Computed values

r2SCAN predicts that an O vacancy with added H near the interface of nitrided SiO2 on the polar faces of 4H-SiC (0.6 Å from interface 2 on the nitrided amorphous SiO2 side, C face (000-1) of 4H-SiC) (remark: one site in one model; the passivant doesn't stay bonded at the defect; this method missed its lab check) has a N-H bond distance, charge state +1 of 1.032 Å, a harmonic N–H stretching wavenumber in charge state +1 of 3309 cm-1, an anharmonic N-H stretch wavenumber, charge state +1 of 3156 cm-1, a harmonic N-D stretching-mode wavenumber in the +1 charge state of 2418 cm-1 and an anharmonic N-deuterium stretching vibrational frequency in the +1 charge state of 2336 cm-1.